First-principles data

In2TeSe [P-3m1], 2D sheet, N = 2 layers | HSE06+D3(BJ) | calculated smallest valence-to-conduction band gap at the same k-point 1.647 eV
HfSTe [P-3m1], I on the Te site, substituted fraction x = 1/8 | r2SCAN-L | DOS near E_F (about ±0.4 eV) 0.330 states/eV per atom
GaIn2N3 [Imm2] | SOGGA11 (remark: doubtful: the gap is so narrow that the bands may be inverted) | CBM effective mass 0.05 m₀
Ti5MnRh4 [P4/mmm] | PET-OMat-S (machine-learned potential) | incompressibility 181 GPa
Ag4Al3GaTe8 [Cm] | PET-OMat-S (machine-learned potential) | atomic volume 31.9 Å3/atom
UIrSi3 [I4mm], (100) surface, 4.1 Å film | MS0 | net magnetic moment μ 0.45 Bohr magnetons per atom
Ba9In4N [P-1] | r²SCAN | lattice parameter a 5.962 Å | b 10.38 Å | unit-cell parameter c 10.38 Å
dinickel boride [I4/mcm], Ge on the Ni site, substituted fraction x = 1/16 | r²SCAN | DOS near E_F (about ±0.4 eV) 0.505 states/eV per atom
strontium tungstate [C2/c], Lu on the Sr site, substituted fraction x = 1/4 | HISS (remark: doubtful: differences from other cells or methods may come from unequal k-meshes, smearings or other settings) | maximum spin magnetic moment on a single atom 0.441 μB
vanadium sesquioxide(100) [C2/m], t_film = 19.9 Å | BLYP (remark: doubtful: it includes the strain energy of another functional's geometry) | surface energy per unit area 1.10 J/m2
aluminum vanadate [P2/c], neutral Li interstitial defect, supercell size: 24 atoms | GGA-PBEsol | net spin magnetization integrated over the cell 1 μB | maximum spin magnetic moment on a single atom 0.269 μB
KTlS(100) [P2_1/m], t_film = 5.6 Å | GGA-PBEsol | surface energy per unit area 0.19 J/m2
Hf5NbRu6 [Immm] | GGA-PBEsol | θ_D^el 349.2 K
Ta2Nb4Si5 [C2/c], Hf on the Ta site, substituted fraction x = 1/8 | r²SCAN | lattice parameter a 9.475 Å | b 16.77 Å | unit-cell parameter c 5.222 Å | average of the 8 shortest interatomic distances from the doping site 2.663 Å | relative change in volume per atom 0.500 %
ZnAl5S8 [I-4m2] | GGA-PBEsol | DOS near E_F (about ±0.4 eV) 0.170 states/eV per atom
Hf5Zn2Al [Fmmm] | GGA-PBEsol (remark: doubtful: it relaxed to a cell whose proportions differ from the given one's by over 8%) | atomic volume 18.5 Å3/atom